{"formula": "RhPdZnAl", "sg": "P4mm", "case": "(110) surface, 6.4 Å film", "xc": "HSE06", "electron work function [eV]": 4.64}
{"formula": "Fe3Co2Ni2", "sg": "R3m", "case": "(11-20) surface, 6.2 Å film", "xc": "LDA", "electron work function [eV]": 4.22}
{"formula": "TaH2", "case": "(111) film, about 10 Å thick, with Cl for the outermost H", "xc": "MS-B86bl", "electron work function [eV]": 3.41}
{"formula": "FePd2O6", "case": "sheet", "xc": "LDA", "remark": "doubtful", "electron work function [eV]": 7.35}